Computed values

crystal & system & theory & remark & result \\
\hline
aqueous [Ag(C₂H₈N₂)(H₂O)₂]⁺ ion & roughly tetrahedral, singlet, ligand bound by 2 amine N; ligand, in any protonation state: ethylenediamine & ωB97M-V/SMD//B3LYP-D4 with no outer waters & - & intrinsic atomic orbital charge on Ag 0.71 e; intrinsic atomic orbital charge on the ethylenediamine ligand 0.19 e; mean intrinsic atomic orbital charge per water ligand 0.05 e; intrinsic atomic orbital charge on the most positive H 0.427 e \\
aqueous [Ag(H₂O)₅]⁺ ion & trigonal bipyramidal, singlet & ωB97M-V/SMD//B3LYP-D4 with no outer waters & a structure keeps a stray imaginary mode & intrinsic atomic orbital charge on Ag 0.76 e; mean intrinsic atomic orbital charge per water ligand 0.05 e; intrinsic atomic orbital charge on the most positive H 0.422 e \\
aqueous [Ag(C₆H₅N₃)(H₂O)₃]⁺ ion & roughly tetrahedral, singlet, ligand bound by 1 ring N, protonated at ring N; ligand, in any protonation state: benzotriazole & ωB97M-V/SMD//B3LYP-D4 with no outer waters & a structure keeps a stray imaginary mode & intrinsic atomic orbital charge on Ag 0.76 e; intrinsic atomic orbital charge on the benzotriazole ligand 0.16 e; mean intrinsic atomic orbital charge per water ligand 0.03 e; intrinsic atomic orbital charge on the most positive H 0.428 e \\